Calculated properties

With DFT (PBE), we obtain for rhombohedral CuCrCl₃ (space group R-3c, rhombohedral) a net magnetic moment μ of 0.80 μB/atom.
Calculations on orthorhombic bismuth cobaltite (space group Pbcm, orthorhombic) with r2SCAN+U yield a net magnetic moment μ of 0.00 μB/atom.
With r2SCAN+rVV10, we obtain for monoclinic Zn₂MnPd₂O₈ (space group C2/m, monoclinic) a net magnetic moment μ of 0.00 μB/atom.
Calculations on SrMn2P2 (space group I4/mmm) with r2SCAN meta-GGA yield a net magnetic moment μ of 0.00 μB/atom.
With r2SCAN meta-GGA, we obtain for tetragonal Zr₁₀Fe₁₀Si₁₀H₉ (space group P-4, tetragonal) a net magnetic moment μ of 0.00 μB/atom.
With r2SCAN+U, we obtain for orthorhombic barium titanate (space group Cmc2₁, orthorhombic) a net magnetic moment μ of 0.00 μB/atom.
Calculations on monoclinic CoICl (space group Cc, monoclinic) with r2SCAN+U+rVV10 yield a net magnetic moment μ of 0.00 μB/atom.
Calculations on 2H delafossite AuAlO₂ with HSE06+D3 yield a net magnetic moment μ of 0.00 μB/atom.